{"compound": "α-Sr2VO4", "space_group": "I4/mmm", "system": "In substituting for V, 1 in 5", "method": "PBEsol+DMFT", "largest lasting magnetic moment of any d shell in the paramagnetic regime [μ_B]": 0.616, "largest instantaneous d-electron local moment [μ_B]": 1.518}
{"compound": "Sr2SeBr2", "space_group": "R-3m", "system": "sheet, 2 layers", "method": "HLE17", "calculated minimum vertical band gap [eV]": 4.673}
{"compound": "NiSiP2", "space_group": "P3m1", "system": "Ga substituting for Si, 1 in 9", "method": "DFT (LDA)", "DOS near EF (about ±0.4 eV) [states/eV per atom]": 0.387}
{"compound": "orthorhombic In4CuIr", "space_group": "Fmmm", "system": "iron replacing copper (FeCu), substitution level 1/4", "method": "DFT-HSE06", "DOS near EF (about ±0.4 eV) [states/eV per atom]": 0.416, "spin polarization around the Fermi energy [%]": 0.02, "net spin magnetic moment per cell [μ_B]": 3.387, "largest atomic spin magnetic moment [μ_B]": 3.323}
{"compound": "rhombohedral TiNiLa2O6", "space_group": "R-3", "method": "PBEsol+DMFT", "remark": "not the ground state", "largest lasting magnetic moment of any d shell in the paramagnetic regime [μ_B]": 1.837, "largest instantaneous d-electron local moment [μ_B]": 1.888}
{"compound": "CsCl-type ruthenium monosilicide", "system": "titanium replacing silicon (TiSi), substitution level 1/16", "method": "DFT-r2SCAN", "substitutional energy [eV]": -1.02}
{"compound": "orthorhombic MnScGe", "space_group": "Pnma", "method": "DFT-HSE06", "remark": "not the ground state", "magnetic moment per atom [μ_B/atom]": 1.31}
{"compound": "monoclinic Sb2SeTe2", "space_group": "P2_1/m", "system": "freestanding sheet, 3-layer stack", "method": "HSE06+D3", "cleavage energy [J m-2]": 0.25}
{"compound": "Co2NiAl", "space_group": "P4/mmm", "method": "DFT-PBEsol", "unit-cell edge length a [Å]": 3.448, "c lattice constant [Å]": 3.689}
{"compound": "triclinic Ni6Ir2Mn(001) slab", "space_group": "P-1", "system": "film thickness 10.8 Å", "method": "DFT (LDA)", "remark": "not the ground state", "magnetic moment per atom [μ_B/atom]": 0.51}
{"compound": "trigonal AuSb4Te7", "space_group": "P-3m1", "system": "bismuth replacing antimony (BiSb) (site 2 of 2), substitution level 1/12", "method": "r²SCAN+D3(BJ)", "DOS near EF (about ±0.4 eV) [states/eV per atom]": 0.303}
{"compound": "hexagonal GaNi3Te2", "space_group": "P6_3/mmc", "system": "freestanding sheet, 4-layer stack", "method": "r²SCAN+rVV10", "DOS near EF (about ±0.2 eV) [states/eV per atom]": 0.593}
{"compound": "hexagonal Cu7Ni2", "space_group": "P-62m", "system": "palladium replacing copper (PdCu) (13-fold site), 14.3% Pd substitution", "method": "DFT-PBEsol", "DOS near EF (about ±0.4 eV) [states/eV per atom]": 0.757}
{"compound": "Zn3Ta2O8", "space_group": "C2/c", "system": "Au substituting for Zn (site 2 of 2), 1 in 6", "method": "DFT-r2SCAN", "net spin magnetic moment per cell [μ_B]": 1, "largest atomic spin magnetic moment [μ_B]": 0.446}
{"compound": "RbFeMo2O8", "space_group": "P-3", "system": "(10-10) surface, 4.9 Å film", "method": "DFT-r2SCAN", "remark": "not the ground state; doubtful", "EA [eV]": 6.48}
{"compound": "rhombohedral GaIn3PSb3", "space_group": "R3m", "system": "silicon replacing phosphorus (SiP), substitution level 1/4", "method": "DFT-HSE06", "DOS near EF (about ±0.4 eV) [states/eV per atom]": 0.143}
{"compound": "monoclinic InAg(100) slab", "space_group": "P2_1/m", "system": "film thickness 6.5 Å", "method": "DFT-r2SCAN", "vacuum work function [eV]": 4.02}
{"compound": "La4ZrTi3Si4", "space_group": "I-42m", "method": "DFT-r2SCAN", "average volume per atom [Å³/atom]": 23.3}
{"compound": "VPd12Ag3", "space_group": "P4/mmm", "system": "neutral Pd vacancy (site 2 of 5), 32-atom cell", "method": "DFT-r2SCAN", "DOS near EF (about ±0.4 eV) [states/eV per atom]": 0.919}
{"compound": "tetragonal NbTa2Sr4LiO12", "space_group": "I4/mmm", "method": "DFT-r2SCAN", "calculated bandgap energy [eV]": 2.95}
{"compound": "tetragonal Pd3La2MgAs4", "space_group": "P-4m2", "system": "lithium replacing magnesium (LiMg), substitution level 1/4", "method": "MACE-MPA-0 (machine-learned potential)", "substitutional energy [eV]": -0.36}
{"compound": "monoclinic PtRu6", "space_group": "C2/m", "method": "DFT-PBEsol", "unit-cell edge length a [Å]": 8.884, "cell length b [Å]": 2.673, "c lattice constant [Å]": 8.050, "theoretical density [g/cc]": 14.00, "average nearest-neighbor distance ⟨dNN⟩ [Å]": 2.639, "conventional unit-cell parameter β [deg]": 95.78}
{"compound": "Ti4Pt4GeSi3", "space_group": "R3m", "system": "neutral Ti vacancy (site 1 of 4), 36-atom cell", "method": "DFT-r2SCAN", "largest atomic spin magnetic moment [μ_B]": 0.153}
{"compound": "tetragonal Hg6CdBeSe8", "space_group": "P-42m", "system": "neutral interstitial mercury (Hg_i), 32 atoms per supercell, pure elements as reference", "method": "DFT-PBEsol", "formation energy E_f [eV]": 1.51}